Task: estimate the DFT (PBEsol) result for Ni₆GaAl (space group P4/mmm, tetragonal) ((001)-plane biaxial strain: +2%).
Answer: lattice constant a 3.594 Å, lattice constant c 6.864 Å, density 8.409 g/cm³, mean distance to the nearest neighbour 2.484 Å, shortest distance from Al to its first shell of neighbours 2.484 Å and longest distance from Al to its first shell of neighbours 2.541 Å

Q: What does r2SCAN+rVV10 give for Cd5Se4Te (space group I-4m2)?
A: The volume is 29.8 Å³ per atom.

Task: estimate the PBE+U result for KZnFeF6 (space group Imma).
Answer: largest spin moment on one atom 4.420 μB

Task: estimate the PET-OMat-S (machine-learned potential) result for PdNi (space group Pm3̄m, cubic).
Answer: volume 13.2 Å³ per atom